DFT results

[HSE] Rb2GeF2Cl4 (space group C2/m): V/N = 26.8 Å³/atom
[LDA] ordered TaWSe3Te0.5S0.5 (space group Cm) (remark: doubtful: it includes the strain energy of another functional's geometry): formation energy per atom = -0.68 eV/atom
[WC] CaPd2As2 (space group I4/mmm): average DOS within approximately ±0.2 eV of the Fermi level = 0.380 states/eV per atom
[GGA-PBEsol] NaInTe2 (space group P-3m1): frequency of the lowest Γ-point optical mode (negative values denote imaginary frequencies) = 75.23 cm-1, lattice thermal conductivity (κ_xx + κ_yy + κ_zz)/3 at room temperature = 1.048 W/m·K, κ_L (⊥ c, 300 K) = 1.210 W/m·K, κ_L,c(300 K) = 0.724 W/m·K, direction-averaged lattice contribution to the thermal conductivity at room temperature with every element isotopically pure = 1.051 W/m·K
[GGA-PBEsol] TaRh3 (space group P63/mmc), on the lattice of WRh3 (remark: without LO-TO splitting): ω_max(Γ) = 276 cm-1
[PET-OMat-S+D3(BJ) (machine-learned potential)] BiInSb2S6 (space group Cm), at 2 GPa: V/N = 22.8 Å³/atom
[PET-OMat-S (machine-learned potential)] V2MoCu (space group Fm-3m): V/N = 13.7 Å³/atom
[MACE-MPA-0 (machine-learned potential)] Y2MnRe3Al4C2 (space group Fmmm): frequency of the lowest Γ-point optical mode (negative values denote imaginary frequencies) = 43.78 cm-1